DFT results

According to PET-OMAD-S (machine-learned potential), Cd4SSeTe2 (space group R3m) has a formation energy of -0.46 eV per atom. At the GGA-PBEsol level, zirconium carbide (ZrC) (space group P6_3mc, hexagonal) (P63mc configuration 1 prior to optimization) shows a formation energy of -0.30 eV per atom. In experiments on ZrC (Fm-3m), the formation enthalpy is -44.1 kcal/mol (298 K). At the LDA level, HfMoN2 (space group P-3m1) shows a formation energy of -1.29 eV per atom. At the r²SCAN level, Cu2CrO4 (space group C2/c) shows a formation energy of -1.31 eV per atom. At the LDA level, Ge5STe4 (space group I4/mmm, tetragonal) (remark: doubtful: it includes the strain energy of another functional's geometry) shows a formation energy of -0.07 eV per atom. According to MACE-MPA-0 (machine-learned potential), Cu2AsCl (space group P3m1, trigonal) has a formation energy of -0.14 eV per atom. According to PET-OMat-S (machine-learned potential), B3N2As (space group C2/m, monoclinic) (remark: doubtful: it includes the strain energy of another functional's geometry) has a formation energy of -0.43 eV per atom. According to GGA-PBEsol, PtSn4 (space group Ccce) has a formation energy of -0.33 eV per atom. According to PET-MAD-S 1.6 (machine-learned potential), PtCu3Al4 (space group P4/mmm, tetragonal) has a formation energy of -0.39 eV per atom. According to LDA, CuHfTiBi3 (space group Pmm2, orthorhombic) has a formation energy of -0.05 eV per atom. According to LDA, Hg2SeTe (space group P3m1) has a formation energy of -0.17 eV per atom. At the LDA level, NaLuHf2O6 (space group Pmm2) (remark: doubtful: it includes the strain energy of another functional's geometry) shows a formation energy of -3.41 eV per atom. According to rSCAN, NbNO (space group C2/m, monoclinic) (remark: doubtful: it includes the strain energy of another functional's geometry) has a formation energy of -2.00 eV per atom. At the GGA-PBE level, ScBAs2 (space group Amm2) (remark: doubtful: it includes the strain energy of another functional's geometry) shows a formation energy of -0.20 eV per atom. At the GGA-PBE level, MgPbF6 (space group P4/mmm, tetragonal) (remark: doubtful: it includes the strain energy of another functional's geometry) shows a formation energy of -2.31 eV per atom. At the PBE+D3(BJ) level, CaMgCl4 (space group C2/m, monoclinic) shows a formation energy of -2.26 eV per atom. At the MACE-MPA-0 (machine-learned potential) level, MgZn3S4 (space group Pm, monoclinic) shows a formation energy of -0.96 eV per atom. According to LDA, Mg2GaAl3O8 (space group C2/m, monoclinic) (remark: doubtful: it includes the strain energy of another functional's geometry) has a formation energy of -2.97 eV per atom. According to PET-OMAD-S (machine-learned potential), PbZn2PSb (space group P4mm, tetragonal) has a formation energy of 0.08 eV per atom. At the r²SCAN level, Sc3V3N8 (space group P-6) shows a formation energy of -1.23 eV per atom. At the rVV10 level, YGe2SbTe5 (space group P3m1, trigonal) (ordered P3m1 structure with 30% unlike-atom pairs) shows a formation energy of -0.44 eV per atom. According to r²SCAN, an isolated sheet of Al2SeS has a formation energy of -0.91 eV per atom. At the SevenNet-l3i5 (machine-learned potential) level, KAgH2O2 (space group Amm2, orthorhombic) shows a formation energy of -0.83 eV per atom. At the TPSS level, TaW3O8 (space group Pmmm, orthorhombic) (remark: doubtful: it includes the strain energy of another functional's geometry) shows a formation energy of -1.98 eV per atom. At the GGA-PBEsol level, La2TiCoO6 (space group Fm-3m, cubic) shows a formation energy of -2.91 eV per atom. According to GGA-PBE, low quartz (silica) has a formation energy of -2.69 eV per atom. When it is measured, the formation enthalpy is -910.7 kJ/mol (alpha quartz, single crystal, 298.15 K). At the LDA level, 18H-SiC (space group P3m1) shows a formation energy of -0.26 eV per atom. Measurements on SiC (β, F-43m) find a formation enthalpy of -66.88 kJ/mol (298 K). At the GGA-PBE level, Ta2V3C5 (space group P-6m2, hexagonal) (remark: doubtful: it includes the strain energy of another functional's geometry) shows a formation energy of -0.11 eV per atom. According to SevenNet-l3i5 (machine-learned potential), niobium nitride (NbN) (space group Fm-3m, cubic) has a formation energy of -0.90 eV per atom. In the lab, NbN (hexagonal) shows a formation enthalpy of -56.8 kcal/mol. According to GGA-PBE, ScAlN2 (space group P4/mmm, tetragonal) has a formation energy of -1.41 eV per atom. According to LDA, Hf3Nb3CrN7 (space group Cm, monoclinic) has a formation energy of -1.66 eV per atom. According to LDA, Zn2AsBr (space group R3m, rhombohedral) has a formation energy of -0.39 eV per atom.